Calculated properties

Compound  Symmetry  System  Functional  Remark  Electric dipole moment of one repeat length of step (positive for work function change ΔΦ < 0) [D]
cubic Ru-Al compound RuAl  #221  surface step running in the [011] direction on the (100) facet with aluminum termination, vicinal (5 -1 1), 10.5 Å terraces, step height one layer, no reconstruction, stoichiometric, lowest-energy PBEsol edge termination at mid-range μ, minimum edge CN = 6 on Al  LDA on rescaled PBEsol geometries  such dipoles came out smaller than the few measured ones  -0.705